Calculated properties

Within r²SCAN, Al2GaP3 (Imm2, orthorhombic) (pressurized to 2 GPa) (remark: without LO-TO splitting) is found to have a highest-frequency Γ mode without LO–TO splitting of 460 cm-1. As3BrZn2 (C2/c, monoclinic) was studied in PET-MAD-S 1.6+D3(BJ) (machine-learned potential), where its G_VRH equals 29.76 GPa, its modulus of elasticity (Hill average) equals 74.15 GPa, its ν_VRH equals 0.246, its longitudinal wave speed cL in a polycrystal equals 4.031 km/s, its aggregate shear-wave velocity VS equals 2.341 km/s and its Debye characteristic temperature from elastic data equals 275.2 K. Within GGA-PBEsol, PPt5Sc (P4/mmm, tetragonal) is found to have a lowest Γ-point phonon frequency excluding acoustic modes (imaginary reported as negative) of 78.87 cm-1, a phonon resistivity ρph perpendicular to c at T = 300 K of 17.79 μΩ·cm, a ρc (phonon-limited, 300 K) of 12.53 μΩ·cm, an EPC constant λ of 0.161 and an electron mean free path λ (300 K) of 29.83 nm. Within HISS, AlB2-type B2Zr (shear strain of +3% between the [0001] and [1-100] directions) (remark: without LO-TO splitting) is found to have a highest-frequency Γ mode without LO–TO splitting of 828 cm-1.